Calculated properties

hexagonal Mn3Ge (P6_3/mmc, No. 194)
functional: r²SCAN
remark: doubtful
density of states within about 0.4 eV of the Fermi level: 0.706 states/eV per atom